Calculated properties

Within r2SCAN meta-GGA, cleavage on the (110) plane of SrF2 (Fm-3m) (fluorite-type structure) (remark: this method missed its lab check; leaves out plastic flow and lattice trapping) is found to have a minimum Griffith mode-I fracture toughness over crack-front directions of 0.342 MPa m^0.5 and an ideally brittle (Griffith) mode I toughness, maximised over crack front orientation of 0.348 MPa m^0.5.

Within BEEF-vdW on rev-vdW-DF2 geometries, an ordered monolayer of the carboxylic acid C13H26O2 (R-COOH → RCOO* + H*, R = dodecyl, H* on a surface anion) on bare RuO2(110) (remark: not checked against measurements; r2SCAN+rVV10's magnetism here may be an artefact; a small difference, which magnifies errors; at one density or more, not every molecule is bonded to the surface; at one density or more, protons moved, so the layer isn't quite the equation's product; at one density or more, without spin, though the layer may be magnetic) is found to have an energy change per molecule added on taking the packing density from 3.40 to 5.10 per nm² (negative if energy is released) of -1.3 eV.

Within LAK on r²SCAN geometries, a Zn atom (neighbours O at 1.94, 1.96 and 1.97 Å; H at 1.69 Å; nearest metal Zn at 2.66 Å; 1.69 Å from the defect) at an O vacancy holding two H (charge 0; as two H on metals; the missing O was bonded to 1 In and 3 Zn; nearest metals In at 2.0 Å, Zn at 2.1 Å, Zn at 2.1 Å, Zn at 2.3 Å and In at 3.3 Å) in amorphous In-Zn-O with In:Zn = 1:3 (remark: such values missed their lab check; a learned potential made the glass) is found to have a ⁶⁷Zn quadrupolar coupling constant C_Q of -13.1 MHz and a quadrupole asymmetry parameter η of 0.75.

a SrTiO3/BaZrO3 superlattice (perovskite structure, (111) orientation) (2/2 cation-plane period, relaxed to zero stress, P1 symmetry, pseudocubic axes a ≤ b ≤ c, monodomain at 0 K with the strain fixed) was studied in DFT-LDA (remark: the same calculation in r2SCAN+rVV10 missed its lab check; functionals disagree on how polar it is; the cell is polar, so this may be a frozen ferroelectric's response; omits the quantum motion that keeps real SrTiO3 non-polar), where its smallest eigenvalue of the static dielectric tensor equals 95.5, its second-largest eigenvalue of the total (electronic + ionic) dielectric tensor equals 160 and its static dielectric constant ε_s (largest principal component) equals 254.

The etch step (*Si)2(*SiH)Si• + BCl3(g) → (*Si)2(*SiH)SiCl + BCl2(g) (the dangling bond taking Cl from BCl3) on dimerized Si(100)-(2×1) with one terminal Si-H bond per dimer atom (1.18 nm² supercell) was studied in r²SCAN+rVV10, where its interatomic distance between the newly bonded Si and Cl atoms in the product equals 2.08 Å.

Within HSE06 hybrid DFT, a substitutional Tc impurity at the Ti site (Tc_Ti) in rutile TiO2 (charge -1, spin 1, about D2h symmetry, nucleus: O with 3 Ti at 1.92 to 2.02 Å, 3.5 Å from the atom with the most spin, mean of 4 alike) is found to have a principal component of A(¹⁷O) with the smallest absolute value of 0.13 MHz, an intermediate-magnitude principal value of the ¹⁷O hyperfine tensor of 0.57 MHz, a principal component of A(¹⁷O) with the largest absolute value of 0.61 MHz and a core contribution to the ¹⁷O Fermi contact term of -0.06 MHz.

Within LAK on r²SCAN geometries, an O atom (bonded to 2 In and 1 Zn; 3.49 Å from the defect) at an O vacancy holding one H (charge +1; as H on metal; the missing O was bonded to 3 In; nearest metals In at 2.1 Å, In at 2.2 Å, In at 2.6 Å, Ga at 2.7 Å and Ga at 3.2 Å) in amorphous multicomponent oxide with In, Ga and Zn cations in a mole ratio of 2:1:3 (remark: such values missed their lab check; a learned potential made the glass) is found to have a ¹⁷O quadrupole coupling constant (C_Q) of 4.77 MHz.

the surface step MoBr4* + SiH3* → MoBr3* + SiH3Br* on the silicon-terminated (110) face of Mo5Si3 was studied in harmonic transition-state theory on r²SCAN+rVV10//rev-vdW-DF2 (remark: the same calculation in rev-vdW-DF2 missed its lab check on barriers; close to its periodic image, so may depend on the cell's size), where its log10 of the forward rate constant in site⁻¹ s⁻¹ at 200 °C and unit coverages equals 0.2, its log10 of the forward rate constant in site⁻¹ s⁻¹ at 300 °C and unit coverages equals 2.4, its log10 of the forward rate constant in site⁻¹ s⁻¹ at 400 °C and unit coverages equals 3.9 and its lg(k_rev/s⁻¹) at 300 °C, site-normalised, unit coverages equals -8.8.

Within HSE06 on r²SCAN geometries, a Ga atom (bonded to 4 O; 3.22 Å from the defect) at an O vacancy with one H 2.7 Å away (charge -1; as H on metal; the missing O was bonded to 2 In and 1 Zn; the metals nearest to the vacant site are Zn at 1.7 Å, In at 1.7 Å, In at 2.3 Å, Zn at 3.2 Å and In at 3.3 Å) in low-density a-InGaZnO4 (ρ = 5.53 g/cm³) (remark: such values missed their lab check; a learned potential made the glass; metals trap two of the electrons, and in HSE06 such forms are almost never as stable as charge +1; the sign means little, as η is near 1) is found to have a C_Q(⁷¹Ga) of 16.7 MHz.

An O atom (of a hydroxyl; neighbours Ga at 2.00 Å (which has 5 O), Ga at 2.14 Å (6 O), In at 2.32 Å (5 O); H at 0.987 Å; 0.99 Å from the defect) at interstitial H (charge -1; as a hydroxyl; nearest metals Ga at 2.5 Å, Ga at 2.5 Å, Ga at 2.5 Å, Ga at 2.6 Å and In at 2.8 Å) in amorphous In-Ga-O with In:Ga = 1:2 was studied in LAK ΔSCF on r²SCAN geometries (remark: a learned potential made the glass; metals trap two of the electrons, and in HSE06 such forms are almost never as stable as charge +1; includes a lasting rearrangement of the glass; without the cell's charged background, about 0.2 eV higher per unit of positive charge), where its core-electron binding energy shift ΔCEBE of O 1s from the O mean in the defect-free film equals 0.71 eV.

Within r2SCAN meta-GGA, an O vacancy near the interface of amorphous ZrO2 on amorphous Al2O3 (5.2 Å into the amorphous Al2O3 from interface 1, total charge 0, reaction: the O vacancy + H2 → 2 H on its cations) (remark: one path at one site in one model; not checked against measurements) is found to have an activation barrier in the forward direction of 0.51 eV, a back-reaction barrier, E_b,rev of 2.07 eV and a reaction energy of -1.56 eV.

Within ωB97M-V/SMD//B3LYP-D4, the aqueous cleavage of the Si-Si bond of SiF3-SiH2CH3 (a cluster model of carbon-doped silicon) by HF (3 additional explicit H₂O, etchant at 1 mol L⁻¹, associative reaction path) (remark: this method missed its lab check) is found to have a free energy of the pre-reaction complex with respect to the isolated reactants at 25 °C of 25.1 kJ/mol, a free energy of TS1 (Si–F formation with H transfer) relative to the isolated reactants at 25 °C of 25.7 kJ/mol, a relative Gibbs energy of the intermediate adduct (25 °C, separated reactants taken as zero) of 14.0 kJ/mol, a relative Gibbs energy of TS2 at 25 °C (Si-Si bond cleavage and 2 H transfers, separated reactants = 0) of 127.7 kJ/mol and a free energy of the product complex with respect to the isolated reactants at 25 °C of -106.8 kJ/mol.

Within r²SCAN on HSE06 geometries, a vacancy–La defect pair (V_O–La_Hf) in HfO2 (Pca21) (charge 0, spin 1/2, on the O site with 3 Hf at a mean 2.10 Å, about C1 symmetry, nucleus: La with 7 O at 2.30 to 2.82 Å, part of the defect, 3.68 Å from the atom with the most spin) (remark: hardly checked against measurements for such a metal; the electron may be partly the host's own; the isotropic part lacks core polarization) is found to have an isotropic hyperfine constant a_iso of ¹³⁹La of 417 MHz and a lanthanum-139 axial hyperfine parameter b (with A∥ = a + 2b) of 45.1 MHz.

CCH2CHCCCHCHC* dissociation into CH2CHCCCHCHC* and C* on Ir(100) was studied in rev-vdW-DF2 (remark: this method missed its lab check), where its activation energy from the adsorbed reactant equals 1.63 eV.

Within r2SCAN meta-GGA, an O atom (bonded to 1 In and 2 Ga; 3.41 Å from the defect) at interstitial H (charge -1; as H on metal; nearest metals Ga at 1.5 Å, Ga at 2.6 Å, Ga at 2.9 Å, In at 2.9 Å and Ga at 3.0 Å) in amorphous In-Ga oxide (In:Ga = 1:1) (remark: not checked against measurements; a learned potential made the glass; usually not the lowest form at this charge; includes a lasting rearrangement of the glass; without the cell's charged background, about 0.2 eV higher per unit of positive charge; with the core hole its sign may differ) is found to have an O 1s binding energy shift without final-state effects, relative to the O average in the defect-free film of -0.55 eV and an initial-state O 1s core-level binding energy shift relative to the same atom in the defect-free structure of -0.14 eV.

N2O over fluorinated rutile SnO2(110) bearing F at 4.7 nm⁻² in terminal and 4.7 nm⁻² in bridging sites (molecular adsorbate, areal density 0.78 nm⁻²) was studied in r²SCAN+rVV10, where its total Bader charge summed over the adsorbate atoms, net of nuclear charge equals 0.01 e and its shift in the local vacuum level above the surface upon adsorption equals -0.09 eV.

Within r²SCAN+rVV10//rev-vdW-DF2, the reaction SiH2Cl2* → SiH2Cl* + Cl* on Si-terminated IrSi(011) (axes b < a < c) precovered with 2.5 CH2CHCH2 per nm² (1.57 nm² surface supercell) (remark: the same calculation in rev-vdW-DF2 missed its lab check on clean surfaces' barriers; DFT didn't follow the whole path; the clean surface's value is doubtful) is found to have an E_TS(covered) − E_TS(clean), both relative to the gas phase of 0.46 eV.

A freestanding 3.03-nm-thick (0001)-oriented thin film of TaN (P-6m2) (21 atomic layers thick, Ta-terminated top and bottom, current in the [1-100] direction at 300 K) was studied in RPBE on rescaled r²SCAN geometries (remark: not checked against measurements; functionals differ widely on its moments), where its width-normalized ballistic conductance equals 9.48 G₀/nm, its area-normalized ballistic conductance equals 0.240 ×10¹⁵ S/m², its ballistic conductance per unit area relative to bulk equals 5.82 and its σ/σ_bulk (same constant τ) equals 5.14.

An O–Y defect pair (O_i–Y_La) in hexagonal La2O3 (charge +2, on the O site with 4 La at 2.37 to 2.45 Å, atom: O with 1 O at 1.48 Å and 5 La at 2.54 to 3.03 Å, bonded to the defect's own O) was studied in PBEsol ΔSCF on r²SCAN geometries (remark: such values missed their lab check), where its O 1s binding energy shift with respect to the corresponding site in the pristine bulk equals 3.31 eV and its O 1s core-level shift with respect to the site-averaged pristine bulk value equals 3.05 eV.

A substitutional Mo impurity at the Ti site (Mo_Ti) in antiferrodistortive SrTiO3 (net spin moment: 1 μB for charge +1, 2 μB for charge 0) was studied in HISS (remark: depends on the cell's size; may include a distortion of the host itself; such values missed their lab check), where its energy released on relaxing charge state +1 from the equilibrium geometry of charge state 0 to its own equals 1.09 eV, its Huang-Rhys parameter for charge state +1, from the relaxed geometry of charge state 0 equals 25, its effective vibrational quantum ħΩ at charge +1 along the generalized coordinate Q between charge states +1 and 0 equals 36 meV, its energy released on relaxing charge state 0 from the equilibrium geometry of charge state +1 to its own equals 1.07 eV, its Huang-Rhys parameter for charge state 0, from the relaxed geometry of charge state +1 equals 24 and its effective vibrational quantum ħΩ at charge 0 along the generalized coordinate Q between charge states +1 and 0 equals 36 meV.

The band of the antisymmetric deformation of CH3 bonded to N (the lower in wavenumber of 2 such; 2 modes per cell) at the reacting site before the step NMe2* → MeN=CH2* + H* (earlier: NMe2 is adsorbed alone) on bare (110)-oriented Mo (1.1 nm² supercell) was studied in rev-vdW-DF2 (remark: such values missed their lab check in r2SCAN+rVV10), where its intensity-weighted band centre (harmonic) equals 1337 cm⁻¹.

Within rev-vdW-DF2, TaF5 adsorbed on silicon-terminated TaSi2(10-12) after deposition of 11.8 at./nm² of silicon (1.53 nm² surface supercell) is found to have a q_Bader(ads) of -0.30 e, a work-function difference between the surface with and without the adsorbate of 0.70 eV and a highest harmonic vibrational frequency of the adsorbate of 662 cm⁻¹.

Within r²SCAN ΔSCF on r²SCAN+rVV10 geometries, an Al atom (bonded to 3 C, and to N of the surface) of intact adsorbed AlMe3 on AlN(10-10) with one NH2 adsorbed at each top-layer Al site and one H at each top-layer N site (adsorbed at a surface density of 1.08 × 10¹⁴ per cm²) (remark: its lab check passed, but had no case like this; its calibration, in a metal, may not carry over) is found to have an Al 2p3/2 binding energy (referenced to the vacuum level of the adsorbate-free surface, calibrated to one measured line) of 76.25 eV.

Within r2SCAN meta-GGA, a Ga atom (bonded to 4 O at 1.86 to 1.94 Å) in amorphous multicomponent oxide with In, Ga and Zn cations in a mole ratio of 1:3:2 (defect-free, melt-quenched sample 6) (remark: such values missed their lab check; a learned potential made the glass) is found to have a C_Q(⁷¹Ga) of 25.5 MHz and a quadrupole asymmetry parameter η of 0.36.

P-doped ZnO (P63mc, 2.78% of Zn sites substituted, 1.2×10²¹ cm⁻³) (neutral dopant array, unrelaxed cell (undoped r2SCAN lattice), site symmetry m, SOC off) was studied in LAK on r²SCAN geometries (remark: the same calculation in HSE06 missed its lab check; another form is close in energy, and other methods may prefer it), where its Fermi level relative to the valence band maximum equals 2.665 eV, its increase in the optical gap ΔE_g,opt equals 1.338 eV, its m*_opt (electrons) equals 0.511 m_0 and its bare plasma frequency ω_p equals 1.78 eV.

Within transition-state theory on HSE06-D3(BJ)//r²SCAN+rVV10, the reaction C3H7* → H* + C3H6(g) (β-hydride elimination; the group's β H atom goes to the Ge atom that bore the alkyl) at the two atoms of one dimer (Ge-C3H7 and Ge-H) on hydrogen-passivated (2×1) reconstruction of the germanium (001) surface, outside the reaction site (surface cell area 2.56 nm²) (remark: not checked against measurements) is found to have a lg(k/s⁻¹) at 300 °C of -14.7, a lg(k/s⁻¹) at 400 °C of -10.5 and a lg(k/s⁻¹) at 500 °C of -7.3.

Within DFT-LDA, polar orthorhombic (Pca21) ZrO2 with Ca on 6.25% of the cation sites and Nb on 12.5% of the cation sites (cell and ions relaxed to zero stress, single Zr26Nb4Ca2O64 SQS cell, single-domain state, 1 along the long axis, 3 along P measured from the fluorite phase) (remark: not checked against measurements) is found to have a d33 of -2.1 pm/V, a d31 of -1.4 pm/V, a d32 of -3.1 pm/V, a d15 of -1.0 pm/V, a d24 of 12.4 pm/V and an effective thin-film piezoelectric constant d33,f, clamped in plane, along c of -3.72 pm/V.

Within HISS, a C vacancy paired with a substitutional vanadium impurity at the Si site in 4H-SiC (P63mc) (C(h) and Si(h) sites, M = 2 μB (q = +1) and 1 μB (q = 0)) (remark: the spin is unsure; such values missed their lab check) is found to have a luminescence band width at 0 K for capture of an electron by the defect with charge +1 of 0.37 eV and a FWHM at 0 K of the luminescence from hole capture by a centre of charge 0 of 0.41 eV.

scission of surface-bound CH2C(CH)CH2 into surface-bound CH2CCH and CH2 on the Hf/N termination of HfN(100) was studied in rev-vdW-DF2, where its d_TS(C–C) of the breaking bond equals 2.24 Å, its magnitude of the imaginary frequency at the transition state in the rigid-slab approximation equals 363 cm⁻¹, its Bader charge on the adsorbate in the transition state (net) equals -1.79 e and its ZPE(TS) − ZPE(reactant state) equals -0.09 eV.

Within DFT (PBEsol), α-In2Se3-type AlGaSe2Te monolayer, atomic planes Se/Al/Te/Ga/Se from bottom to top (polar form taken as the one with the 4-coordinated metal below, here a different polar stacking, AbBaC, on its own optimized lattice) (remark: not checked against measurements; rough, as the gap is nearly or fully closed; the gap closes away from the polar form, so it's sensitive to the k-mesh; the polar form is unstable) is found to have a relative energy with respect to the polar structure of -29.19 meV per 5-atom cell.

the scandium–barium neutral-atom pair in isolation (lowest state identified, atoms colliding head-on, vs. initial relative kinetic energy) was studied in scalar-relativistic CCSD(T) (remark: not checked against measurements; less sure, as one determinant describes the pair poorly), where its closest-approach distance at 1 eV equals 2.528 Å, its closest-approach distance at 3 eV equals 2.170 Å and its closest-approach distance at 10 eV equals 1.814 Å.

Within r2SCAN meta-GGA, a Ga atom (bonded to 4 O; 2.77 Å from the defect) at interstitial H (charge -1; as a hydroxyl; nearest metals Ga at 2.4 Å, Ga at 2.6 Å, Zn at 2.7 Å, Ga at 2.8 Å and Ga at 2.8 Å) in amorphous Ga-Zn-O with Ga:Zn = 1:1 (remark: such values missed their lab check; a learned potential made the glass; metals trap two of the electrons) is found to have a C_Q(⁷¹Ga) of -16.9 MHz and a quadrupole asymmetry parameter η of 0.66.